DFT results

solid Cr(C14H24N)2 (C14H24N has SMILES Cc1c(C(C)(C)C)[n-]c(C(C)(C)C)c1C), molecular solid crystallizing in P21/c, primitive cell containing 4 formula units by rev-vdW-DF2 => mean distance between bonded chromium and nitrogen atoms 2.070 Å, mean distance between bonded chromium and carbon atoms 2.182 Å, min. intermol. H-H dist. 2.14 Å, nearest C–H distance between neighboring molecules 2.83 Å, min. intermol. C-C dist. 3.53 Å